First-principles data

bare Ta(110) surface, surface Ta atom (bonded to 10 Ta, and to Si of the adsorbate; 0.1 Å above the adsorbate-free surface's top heavy atom) beside reacted SiCl4 (split into ClSi (on Ta) and 3 × Cl (on Ta)), adsorbed at a surface density of 0.81 × 10¹⁴ per cm² by r2SCAN+rVV10 (remark: other products may be lower) => min. Ta-Ta bond distance 2.82 Å, d_max(Ta–Ta) 3.35 Å, interatomic distance of the Ta-Si bond (substrate to adsorbate) 2.86 Å